DFT results

Task: estimate the PBEsol result for ordered Ta0.25Nb0.75C in P21/m, no. 11 (at 3 GPa).
Answer: density of states N(E) averaged over approximately E_F ± 0.4 eV 0.347 states/eV per atom